Within PBE, a sheet of Y2Se3 is found to have an IP of 6.65 eV. A free-standing 2D crystal of InGaTe3 was studied in LDA (remark: doubtful), where its IP equals 5.42 eV. Within LDA, a sheet of GeBi2STe3 (remark: doubtful) is found to have an IP of 5.49 eV. A free-standing 2D crystal of ordered AlTe0.5Se0.5 (at the lattice parameters of Ga2TeSe) was studied in PBEsol (remark: doubtful), where its IP equals 5.46 eV. A free-standing 2D crystal of ordered Sn0.5Ge0.5S2 was studied in LDA, where its IP equals 6.74 eV. A free-standing 2D crystal of SnSSe (uniaxial ε = -1.2% along the shortest lattice translation) was studied in PBEsol+SOC (remark: doubtful), where its IP equals 6.20 eV. Within HSE06, a free-standing 2D crystal of CrFeBr6 (biaxial strain ε_∥ = +1.6%) (remark: not the ground state) is found to have an IP of 7.67 eV. A free-standing 2D crystal of WTe2 was studied in HSE06, where its IP equals 5.01 eV. A free-standing 2D crystal of Ga6TeSe2S3 (uniaxial strain of +1.6% parallel to the shortest primitive vector, no Poisson relaxation) was studied in PBEsol (remark: doubtful), where its IP equals 6.09 eV. Within LDA, a free-standing 2D crystal of GeSe (uniaxial ε = +1.5% along the shortest lattice translation) is found to have an IP of 4.52 eV. Within PBEsol, a free-standing 2D crystal of Si3C5 (biaxial strain ε_∥ = -1.6%) (remark: doubtful) is found to have an IP of 4.70 eV. A free-standing 2D crystal of ordered HfSe1.5S0.5 (uniaxial strain of +1.6% parallel to the shortest primitive vector, no Poisson relaxation) was studied in PBEsol, where its IP equals 5.64 eV.